First-principles data

- CuAgO (Cmme, No. 67): GW (G₀W₀@PBE) calculated E_gap 0.95 eV
- AlScN2 (P4/mmm, No. 123): GGA-PBEsol ρ_calc 4.171 g/cm^3, mean nearest-neighbour (NN) spacing 2.147 Å, cell parameter a 3.037 Å, lattice parameter c 4.315 Å, mean distance d_avg of the 6 nearest atoms from the Sc site 2.151 Å